First-principles data

When a (110) film of SnO2 (about 7 Å thick) is calculated with HSEsol, the IP is 8.03 eV. We ran PBE on the (11-20) surface plane of MgCd2Te3 in P3m1 (film thickness 9.3 Å) and found that its IP is 5.49 eV.